Simulation summary

With MACE-MPA-0 (machine-learned potential), we obtain for BaRh2GeAs (space group I4mm) (remark: without LO-TO splitting) a top optical phonon of 235 cm-1.